DFT results

## bilayer of GaSe-type Ga2SSe (S-Ga-Ga-Se from the bottom) on H-MoTe2 midway between AbA BccB and AbA CaaC stacking, stacking listed bottom to top, anions in uppercase, layers strained to a common in-plane lattice constant
optB86b-vdW results
remark: not checked against measurements; sensitive to the choice of valence shells
energy relative to AbA BccB stacking: 22.08 meV per unit cell
interlayer spacing between the facing atomic planes: 3.415 Å